{"formula": "LiHSe", "sg": "Cc", "case": "+0.8% uniaxial strain along [001]", "xc": "HSE06 hybrid DFT", "volume per atom [Å³ per atom]": 18.4}
{"formula": "potassium aluminate", "sg": "Pna2₁, no. 33", "experiment": "KAlO2 (Pbca): formation enthalpy = -1141 kJ/mol (298 K)", "xc": "optPBE-vdW", "E_f [eV/atom]": -2.82}
{"formula": "InGaAlSb3", "sg": "P3m1", "xc": "PET-OMat-S (machine-learned potential)", "bulk modulus [GPa]": 42}
{"formula": "CaNiSn", "sg": "P4/nmm, no. 129", "xc": "r2SCAN+rVV10", "E_f [eV/atom]": -0.50}
{"formula": "Ca₂CdNSb", "sg": "P4/mmm, no. 123", "xc": "PET-MAD-S 1.6 (machine-learned potential)", "minimum optical phonon frequency ω_min at the Γ point (imaginary modes negative) [cm-1]": 27.94}
{"formula": "KInS", "sg": "Pnma, no. 62", "xc": "DFT (PBEsol)", "remark": "without LO-TO splitting", "highest phonon wavenumber at q = 0 (without LO–TO splitting) [cm-1]": 215}
{"formula": "TiSn2S5Se", "sg": "P3m1", "xc": "r2SCAN+D3(BJ)", "m_e* [m_e]": 0.86}
{"formula": "In₂AlGaSe₆", "sg": "P1, no. 1", "xc": "HSEsol", "frequency of the highest optical mode at Γ in the computed cell [cm-1]": 412.1, "formation energy referenced to the Cc phases of InAlSe₃ and InGaSe₃ [meV per atom]": 0.385}
{"formula": "Tl₄Bi", "sg": "P-3m1, no. 164", "xc": "HSE06 hybrid DFT", "E_f [eV/atom]": 0.01}
{"formula": "tetragonal zirconia", "case": "+2% [100] uniaxial strain", "xc": "r2SCAN meta-GGA", "minimum optical phonon frequency ω_min at the Γ point (imaginary modes negative) [cm-1]": 18.59}
{"formula": "Ge₆SSeTe₄", "sg": "P3m1, no. 156", "case": "-3% (0001) biaxial strain, out-of-plane dimension fixed", "xc": "r2SCAN+rVV10", "remark": "without LO-TO splitting", "highest phonon wavenumber at q = 0 (without LO–TO splitting) [cm-1]": 246}
{"formula": "NbMo₂RuN₄", "sg": "P3m1, no. 156", "xc": "DFT (PBEsol)", "remark": "without LO-TO splitting", "highest phonon wavenumber at q = 0 (without LO–TO splitting) [cm-1]": 617}